Q: What does HSE give for CsZn4P3 (space group R-3m, #166)?
A: The calculated least direct gap is 1.30 eV.

Q: What does r²SCAN give for ScCuSi (space group P-6m2, #187)?
A: The formation energy is -0.66 eV per atom.